DFT results

r²SCAN+rVV10 run on K3NaU2Te6 (potassium sodium uranium telluride) in C2/m finished: centroid of the occupied Te 5s PDOS (EF = 0) = -10.48 eV, n(Te 5p) per atom summed over filled states = 4.7, centroid of the occupied Te 5p PDOS (EF = 0) = -2.05 eV
HSE06 hybrid DFT run on Cs5Rb3F8 (cesium rubidium fluoride) in R-3m finished: theoretical VBM–CBM gap = 7.3 eV
r2SCAN meta-GGA run on Ba-Pt-In compound BaPtIn2 in Cmcm finished: zz component of the Ba electric-field-gradient tensor in its principal axis system = 11.6 ×10²¹ V/m², Ba-site field-gradient asymmetry parameter = 0.73, magnitude of the Ba quadrupole coupling constant = 66.2 MHz, highest NQR transition frequency for Ba = 35.9 MHz, zz component of the In electric-field-gradient tensor in its principal axis system = 9.12 ×10²¹ V/m², In-site field-gradient asymmetry parameter = 0.14
r²SCAN+rVV10 run on Sr2Sn(Se4)(OH)6·6H2O in P-1 finished: elastic modulus c44 = 6.7 GPa, elastic modulus c55 = 8.4 GPa, elastic modulus c66 = 24.1 GPa, elastic modulus c14 = 0.4 GPa, elastic modulus c15 = -0.4 GPa, elastic modulus c16 = 5.0 GPa